DFT results

formula; symmetry; system; theory; remark; result; observed
CaAl2As2 (calcium aluminum arsenide); P6_3/mmc, no. 194; at the lattice parameters of CaTl2As2; PET-OMat-S (machine-learned potential); -; "elastic constant C44 20.02 GPa; Poisson's ratio (Hill average) 0.074; longitudinal speed of sound in a polycrystal 4.268 km/s; transverse speed of sound in a polycrystal 2.894 km/s; elastic Debye temperature 304.1 K"; -
Ge2Si; P63/mmc; -; DFT-PBEsol; -; volume 17 Å³ per atom; -
Cs2RbTl3I6; C2/m; -1.2% biaxial strain in the (001) plane; DFT-PBEsol; -; calculated band gap 2.9 eV; -
1T-zirconium(IV) telluride; -; under uniaxial strain of +1.6% in the [1-100] direction, other dimensions fixed; rSCAN; -; "density of states within about 0.2 eV of the Fermi level 0.219 states/eV per atom; mean Fermi velocity 3.686 10⁵ m/s"; -
Y2InGaAl3P7; Cm, no. 8; -; evGW0@r²SCAN; -; calculated smallest direct gap 2.075 eV; -
YS2; C2/m; on the lattice of LuS2; DFT-r2SCAN; -; calculated band gap 2.1 eV; -
Heusler MnCo2Si; Fm-3m, no. 225; -; WC; -; calculated band gap 0.0 eV; band gap 0 eV (full-Heusler, metallic, no gap)
Bi4Sb3Se; Pm, no. 6; -; PBEsol+D3(BJ); doubtful: it includes the strain energy of another functional's geometry; formation energy 0.0 eV per atom; -